Calculated properties

compound; symmetry; functional; calculated band gap [eV]
Sn₆Se₅S; P6̄2m; MGGAC; 0.00
MgTiCl6; R-3; HSE06 hybrid DFT; 3.21